Calculated properties

Task: estimate the DFT-r2SCAN result for the point defect Ga_{Si} (next to 3 N and 1 O) in BaSi6N8O in Cm (site fraction 1/12).
Answer: net spin magnetic moment per cell 0.999 Bohr magnetons and largest local magnetic moment (spin contribution) 0.171 Bohr magnetons

Q: What does optB86b-vdW give for an isolated sheet of 3R-MoSSe (1-layer) (remark: doubtful)?
A: The EA is 3.75 eV.

Q: What does DFT-PBE give for RbKZn2F6 in Fm-3m?
A: The relative permittivity ε_r (electronic contribution, averaged over directions) is 2.416, the directionally averaged long-wavelength refractive index is 1.554 and the optical birefringence (extraordinary minus ordinary) is 0.000.

Task: estimate the HSEsol result for an isolated sheet of 2H-tin disulfide in P-3m1 (thickness of 3 layers).
Answer: EA 5.09 eV
In the lab, SnS2 (P-3m1) shows an electron affinity of 4.16 eV (single crystal, 300 K, slight surface contamination, possible band bending, XPS and IPES).

Task: estimate the optB88-vdW result for Hf3As2S3 in P-62m.
Answer: near-Fermi-level density of states (DOS, window half-width ≈ 0.4 eV) 0.181 states/eV per atom

Q: What does DFT-PBEsol give for V substituting for Ta in TaNbCr4 in F-43m (1 in 4)?
A: The near-Fermi-level density of states (DOS, window half-width ≈ 0.4 eV) is 0.998 states/eV per atom.

Q: What does DFT-PBEsol give for the neutral point defect Va_{N} (site 3 of 3) in Ga5AlN6 in P31m (36-atom simulation cell) (remark: doubtful: the moment doesn't fit the electron count, so bands are partly filled on this k-mesh)?
A: The net spin magnetic moment per cell is 0.553 Bohr magnetons and the largest local magnetic moment (spin contribution) is 0.057 Bohr magnetons.

Q: What does DFT-PBEsol give for Sn substituting for Zr in Zr2VN3 in P-3m1 (25% Sn) (remark: doubtful)?
A: The near-Fermi-level density of states (DOS, window half-width ≈ 0.4 eV) is 0.393 states/eV per atom.

Q: What does DFT-PBE give for a neutral Sn-on-S antisite (site 3 of 3) in a sheet of TaSn2S5Se (36-atom cell)?
A: The near-Fermi-level density of states (DOS, window half-width ≈ 0.4 eV) is 0.236 states/eV per atom.

Task: estimate the revPBE result for tantalum (Ta) in Pm-3n.
Answer: near-Fermi-level density of states (DOS, window half-width ≈ 0.2 eV) 0.945 states/eV per atom

Task: estimate the DFT-PBE result for the neutral point defect Al_{Si} in Pd4Al3Si in R3 (32-atom simulation cell).
Answer: mean outward relaxation of the nearest neighbours around the defect 0.012 angstrom and maximum displacement of a host atom from its unrelaxed position 0.051 angstrom

Task: estimate the HSE06@PBE result for the (11-20) facet of CsKBr2 in P-3m1 (d_slab = 4.7 Å).
Answer: EA 1.57 eV

Task: estimate the DFT-PBEsol result for the neutral point defect Sb_{Bi} (site 1 of 2) in a sheet of Bi2InSbTe6 (20-atom simulation cell).
Answer: thickness between the outermost atoms 7.319 angstrom, mean outward relaxation of the nearest neighbours around the defect -0.052 angstrom and maximum displacement of a host atom from its unrelaxed position 0.079 angstrom

Q: What does DFT-PBEsol give for Sn4SeS7 in R3m (remark: doubtful)?
A: The harmonic mean of the directional hole effective masses is 0.990 m_e.

Q: What does DFT-PBEsol give for V substituting for W in a sheet of WS2 (under +0.5% of biaxial strain in its plane, 25% V)?
A: The E_vac − E_F is 5.77 eV.

Task: estimate the PET-OMat-S (machine-learned potential) result for 2H-silicon.
Answer: elastic constant C44 54.62 GPa, ν_VRH 0.220, polycrystalline P-wave velocity 8.791 km s⁻¹, transverse acoustic velocity v_T in polycrystalline form 5.268 km s⁻¹ and θ_D^el 634.8 K
Measurements on Si (Fd-3m) find a Poisson's ratio of 0.279, a longitudinal speed of sound of 8600 m/s, a transverse speed of sound of 5.34 km/s and a Debye temperature of 647 K.

Task: estimate the DFT (LDA) result for the (11-20) facet of GaAlAs2 in P3m1 (d_slab = 8.0 Å).
Answer: EA 3.98 eV

Q: What does DFT (LDA) give for the (010) facet of ScInN2 in C2/m (d_slab = 8.0 Å)?
A: The mean NN distance is 2.158 angstrom, the film thickness (nucleus to nucleus) is 6.439 angstrom and the shortest interatomic distance is 2.024 angstrom.

Q: What does DFT-PBEsol give for Y2AsBr3 in P4/mmm?
A: The near-Fermi-level density of states (DOS, window half-width ≈ 0.4 eV) is 0.246 states/eV per atom.

Q: What does DFT-PBE give for the (0001) facet of quartz (silica) in P3221 (d_slab = 7.4 Å)?
A: The EA is 4.87 eV.
Experimentally, SiO2 (phase not stated) has an electron affinity of 0.9 eV.

Task: estimate the PBE+D3(BJ) result for the point defect Hf_{Ti} in TiSnS4 in P2/m (site fraction 1/4).
Answer: near-Fermi-level density of states (DOS, window half-width ≈ 0.4 eV) 0.164 states/eV per atom

Task: estimate the PET-MAD-S 1.6 (machine-learned potential) result for In3P2Sb in P3m1.
Answer: volume per atom 28.6 Å^3/atom

Q: What does r2SCAN+rVV10 give for an isolated sheet of orthorhombic tin selenide in Pnma (thickness of 2 layers)?
A: The calculated minimum direct band gap is 1.236 eV.
In the lab, bulk SnSe (Pnma) shows a smallest direct gap of 1.3 eV (bulk).

Q: What does DFT (LDA) give for the (101) facet of ZrGeSb in P4/nmm (d_slab = 6.9 Å)?
A: The E_vac − E_F is 4.84 eV.